Simulation summary

We ran harmonic transition-state theory on optB88-vdW//rev-vdW-DF2 on the breakdown of surface-bound SiH3SiH2 to adsorbed SiH3 and SiH2 fragments on (010)-oriented ScSi (Sc/Si surface termination, unit cell edges c < a < b) (remark: the same calculation in rev-vdW-DF2 missed its lab check on barriers) and found that its log10 k_f(200 °C) in s⁻¹ is 4.6, its log10 k_f(300 °C) in s⁻¹ is 6.0 and its log10 k_f(400 °C) in s⁻¹ is 6.9.
When Ga replacing Si neighboring P replacing Ge in zinc-blende Si0.5Ge0.5 (chemically ordered alloy, most stable configuration at every charge state) is calculated with HSE06 (remark: not checked against measurements), the ΔE^f (q = 0, hydrostatic, ΔV/V_0 = -1.5%) is -20 meV, the ΔE^f (q = 0, hydrostatic, ΔV/V_0 = +1.5%) is 18 meV, the change in defect formation energy at -2% biaxial strain in the (001) plane, most favorable orientation, charge state 0 is -39 meV, the change in defect formation energy at +2% biaxial strain in the (001) plane, most favorable orientation, charge state 0 is 26 meV, the formation energy at -1% strain under [110] uniaxial stress relative to the unstrained crystal, charge state 0, energetically most favourable orientation is -10 meV and the formation energy at +1% strain under [110] uniaxial stress relative to the unstrained crystal, charge state 0, energetically most favourable orientation is 6 meV.
When the reaction [C5H9O2]* + Ru(tmm)(CO)3 → [C5H9O2]Ru(tmm)(CO)2* + CO (Ru(tmm)(CO)3 = tricarbonyl(trimethylenemethane)ruthenium) at a full inhibitor layer of pivalic acid (bound by tBuCOOH + OH* → C5H9O2* + H2O; 2.8 per nm²), less one molecule per cell, on amorphous SiO2 with 4.1 OH per nm² (1.45 nm² cell) is calculated with ωB97M-V//r²SCAN+rVV10 (remark: not checked against measurements; one patch of a glass that a learned potential made; the slab has a lower form), the adsorbed-product state energy with respect to the isolated reactants is 0.54 eV and the ΔE_r for non-interacting reactants going to non-interacting products is 0.77 eV.
We ran one-shot HSE06 on r²SCAN+rVV10 orbitals and geometries on a free-standing (110) film of 8 cation layers cut from polar orthorhombic (Pca21) HfO2 (polar axis c, with 3 H2O taken up on each face per 36 Å² cell) (remark: not checked against measurements; sensitive to the arrangement of H) and found that its change in ionization potential relative to the bare film (from the bulk VBM, averaged over both surfaces) is -0.43 eV.
When electron-impact cracking of HC3N gas to NCCC⁺ + H + 2e⁻ (parent molecule: cyanoacetylene) is calculated with ωB97M-V//ωB97X-D3(BJ), the thermodynamic energy threshold E_thr at 0 K is 17.48 eV.
We ran HSE06 on r²SCAN geometries on an O atom (bonded to 1 In and 2 Ga; 2.55 Å from the defect) at an O vacancy (charge +2; the missing O was bonded to 2 Ga and 3 Zn; nearest metals Zn at 2.1 Å, Ga at 2.2 Å, Zn at 2.4 Å, Zn at 2.4 Å and Ga at 2.8 Å) in amorphous InGaZnO4 of low density (5.53 g/cm³) (remark: such values missed their lab check; a learned potential made the glass; includes a lasting rearrangement of the glass) and found that its ¹⁷O quadrupole coupling constant (C_Q) is 5.17 MHz.
We ran HSE06 ΔSCF on r²SCAN+rVV10 geometries on a C atom (in C3H9Si; bonded to 3 H and Si; one of 3 alike) of reacted SiMe3Cl (split into C3H9Si (on O) and Cl (on Zr)) on hydroxylated (-111) face of monoclinic-phase ZrO2 bearing 4.5 bridging OH groups per square nanometer (0.75 nm⁻² coverage) (remark: its lab check passed, but had no case like this; other products may be lower) and found that its C 1s core ionization energy (relative to the vacuum level of the surface with no adsorbate, calibrated using one experimental peak) is 289.16 eV.
We ran HSE06 on the O site occupied by N in a stack of amorphous Ta2O5 between two TiN(001) contacts with an extra 5.2 O per nm² (amorphous Ta2O5 region, 9.9 Å away from the last atomic plane of the electrode at interface 1, bonded to 2×Ta, 8.6×10¹³ cm⁻²) (remark: one site in one model) and found that its charge state at the electrode Fermi level is -1 e, its Bader charge transfer from defect to electrode, in electrons gained by the electrode is -0.29, its minimum bond length at the N atom (N–Ta bond) is 1.8 Å and its nitrogen Bader charge is -1.45 e.